Crystal	Space group	System	Method	Remark	Result	observed
KRhTe2	R-3m	Pt substituting for Rh, 1 in 7	r2SCAN	-	substitutional energy 0.7 eV	-
Cd4S3Te	Cm	(010) surface, 10.6 Å film	HISS+SOC	-	E_vac − E_CBM 3.8 eV	-
Mo-Rh-Al compound MoRh3Al2	P4/mmm	-	r2SCAN	-	volume 14 Å3/atom	-
BeZnTe2 (beryllium zinc telluride)	Pmc21	-	PBEsol	-	bulk elastic modulus 55 GPa	-
Cu-Pd-Co-Ni compound CuPdCo8Ni	Cm	-	r2SCAN	-	average distance d_avg from Pd to the 12 nearest atoms 2.571 angstrom; average distance d_avg from Cu to the 12 nearest atoms 2.549 angstrom	-
LuBiO2	R-3m	(11-20) surface, 5.1 Å film	HSE06	doubtful: it includes the strain energy of another functional's geometry	specific surface energy 1.0 J/m2	-
Pt-In compound PtIn5	I4/mcm	(1 0 0) facet, 10.5 Å thick film	BEEF-vdW	doubtful: it includes the strain energy of another functional's geometry	specific surface energy 0.5 J/m2	-
tin disulfide	I41/amd	C-for-S substitution, 1 of 16 replaced	vdW-DF-cx	doubtful: it includes the strain energy of another functional's geometry	substitutional energy 5.5 eV	-
La3W2N6 (lanthanum tungsten nitride)	I4/mmm	neutral interstitial B, calculated in a cell of 33 atoms	HISS	-	D(E) averaged from about 0.4 eV below to about 0.4 eV above E_F 0.168 states/eV per atom	-
Ge2BiSbS2Te3	Cm	-	r2SCAN+rVV10	doubtful	electron effective mass 0.26 m0	-
Pd-Au-Bi compound PdAuBi4	P21/c	(0 0 1) facet, 10.2 Å thick film	PBEsol	-	specific surface energy 0.4 J/m2	-
In6Ga2As7Sb	Cm	Ge substituting for In (site 2 of 6), 1 in 18	MACE-MPA-0 (machine-learned potential)	-	substitutional energy 1.0 eV	-
Mg-La-Pd-Au compound Mg3La3PdAu2	P31m	-	r2SCAN	-	D(E) averaged from about 0.4 eV below to about 0.4 eV above E_F 0.798 states/eV per atom	-
Ta-Rh compound TaRh3	P63/mmc	(0001) facet, 4.4 Å thick film	r2SCAN+SOC	-	specific surface energy 2.4 J/m2	-
HfSn2S3Se3	-	Pb-for-Sn substitution (next to 4 S and 2 Se) in a sheet, Pb doping level: 10%	HSE06	-	E_vac − E_CBM 5.6 eV	-
Ti-Ru-Al compound TiRuAl5	P4/mmm	neutral missing Ti atom, 28-atom simulation cell, with respect to the elemental phases	PBEsol	-	defect formation enthalpy ΔH_f 1.7 eV	-
Co2Ni3	I4/mmm	(110) surface, 5.2 Å film	HSE06	-	calculated E_g 0.0 eV	-
Y3CoTe (yttrium cobalt telluride)	P21/m	(1 1 0) facet, 3.5 Å thick film	PBEsol	-	D(E) averaged from about 0.2 eV below to about 0.2 eV above E_F 1.046 states/eV per atom	-
barium hexafluoroplumbate	R-3	(11-20) facet, 7.4 Å thick film	PBEsol+D3(BJ)	doubtful: it includes the strain energy of another functional's geometry	specific surface energy 0.4 J/m2	-
antimony sulfoiodide	C2/m	-	rVV10	-	calculated largest eigenvalue gap in the neighborhood of the Fermi level 1.168 eV; calculated E_gap (HOMO-LUMO) 1.168 eV	SbSI (phase not stated): band gap = 1.8 eV (indirect, microrods)
mercuric bromide	P-3m1	freestanding sheet, 2L	LDA	-	ionisation energy 7.1 eV	-
stannite-type Cu2CdGeTe4	-	-	r2SCAN0	-	calculated E_gap (HOMO-LUMO) 1.410 eV	-
Ni3Sn-type Ni3In	-	Sb-for-In substitution, 1 of 6 replaced	PBEsol	-	D(E) averaged from about 0.4 eV below to about 0.4 eV above E_F 1.192 states/eV per atom; maximum local spin moment 0.000 Bohr magnetons	-
Rh-Zn-Sn compound Rh2ZnSn4	R-3m	-	PET-OMat-S (machine-learned potential)	-	G_H 20.47 GPa; Hill-averaged Young's modulus 56.76 GPa; elastic stiffness c11 104.2 GPa; elastic stiffness c12 75.38 GPa; elastic stiffness c13 61.09 GPa; elastic stiffness c33 147.7 GPa	-